Calculated properties

SnNbO4 (Cm, no. 8)
functional: DFT (r2SCAN)
shear modulus: 61 GPa
elastic modulus: 161 GPa

Ca6Mg2Cd (P42/mnm, no. 136)
functional: r²SCAN+rVV10
shear modulus: 16 GPa
elastic modulus: 39 GPa

Pb6GeO8 (F-43m)
functional: r²SCAN+rVV10
shear modulus: 20 GPa
elastic modulus: 51 GPa

Ag8Hg7CrSb8Se16 (P1, no. 1)
functional: r²SCAN+rVV10
shear modulus: 7 GPa
elastic modulus: 19 GPa

ZnSb2F8 (C2/m, no. 12)
functional: DFT (r2SCAN)
shear modulus: 15 GPa
elastic modulus: 40 GPa

YSb3Te6 (R3m, no. 160)
functional: DFT (r2SCAN)
shear modulus: 15 GPa
elastic modulus: 38 GPa

LuWN3 (R3c, no. 161)
functional: DFT (r2SCAN)
shear modulus: 40 GPa
elastic modulus: 111 GPa

ordered BaHf0.75Ti0.25O3 (Im-3m, no. 229)
functional: r²SCAN+rVV10
shear modulus: 114 GPa
elastic modulus: 282 GPa

CsNdS2 (P63/mmc, no. 194)
functional: r²SCAN+rVV10
shear modulus: 25 GPa
elastic modulus: 63 GPa

Cs8FeAu8I16Br7 (P1)
functional: r²SCAN+rVV10
shear modulus: 6 GPa
elastic modulus: 16 GPa

Ba3SrRu2O9 (C2/c, no. 15)
functional: DFT (r2SCAN)
shear modulus: 32 GPa
elastic modulus: 86 GPa

LiBC4N4 (P-43m, no. 215)
functional: r²SCAN+rVV10
shear modulus: 5 GPa
elastic modulus: 14 GPa

GaRu2O6 (P321, no. 150)
functional: DFT (r2SCAN)
shear modulus: 120 GPa
elastic modulus: 308 GPa

Ni8InSn8O3(BO3)15 (R3, no. 146)
functional: r²SCAN+U
shear modulus: 85 GPa
elastic modulus: 217 GPa

Zr2Ni3Si4 (Cmce, no. 64)
functional: DFT (r2SCAN)
shear modulus: 105 GPa
elastic modulus: 264 GPa

ThNi2Si2 (I4/mmm, no. 139)
functional: DFT-PBEsol
shear modulus: 80 GPa
elastic modulus: 207 GPa

OsSbSe (P21/c, no. 14)
functional: DFT (r2SCAN)
shear modulus: 98 GPa
elastic modulus: 241 GPa

Ca3Au4 (R-3, no. 148)
functional: DFT (r2SCAN)
shear modulus: 18 GPa
elastic modulus: 49 GPa

ZnAl2O4 spinel
functional: r²SCAN+rVV10
shear modulus: 110 GPa
elastic modulus: 282 GPa
expt.: shear modulus = 95.1 GPa (gahnite, Voigt-Reuss-Hill average, Brillouin scattering), Young's modulus = 230 GPa (ceramic)

AgAlO2 (Pna21, no. 33)
functional: DFT (r2SCAN)
shear modulus: 32 GPa
elastic modulus: 88 GPa

Ho2Mn2Co15 (R-3m, no. 166)
functional: DFT (r2SCAN)
shear modulus: 65 GPa
elastic modulus: 171 GPa

Y3Pd2In3 (P-62m, no. 189)
functional: DFT (r2SCAN)
shear modulus: 34 GPa
elastic modulus: 90 GPa

Cs4CaCl6 (R-3c)
functional: r²SCAN+rVV10
shear modulus: 9 GPa
elastic modulus: 24 GPa

ScV2O6 (Cm, no. 8)
functional: r²SCAN+U
shear modulus: 36 GPa
elastic modulus: 99 GPa

AlVW2O8 (P2/c)
functional: r²SCAN+U
shear modulus: 105 GPa
elastic modulus: 272 GPa

Cs2CoO3 (Cmce, no. 64)
functional: r²SCAN+U
shear modulus: 15 GPa
elastic modulus: 38 GPa

TlNb6Te8 (P-3)
functional: DFT (r2SCAN)
shear modulus: 43 GPa
elastic modulus: 106 GPa

Ba2CuSi (R3m, no. 160)
functional: DFT (r2SCAN)
shear modulus: 6 GPa
elastic modulus: 17 GPa

EuGa2Te4 (Cccm, no. 66)
functional: r²SCAN+rVV10
shear modulus: 19 GPa
elastic modulus: 48 GPa

Zn2V3O8 (P63mc, no. 186)
functional: r²SCAN+U
shear modulus: 58 GPa
elastic modulus: 155 GPa

Ta3Sn (Pm-3n, no. 223)
functional: r²SCAN+rVV10
shear modulus: 42 GPa
elastic modulus: 118 GPa

SrCo4O8 (R-3m, no. 166)
functional: DFT (r2SCAN)
shear modulus: 55 GPa
elastic modulus: 141 GPa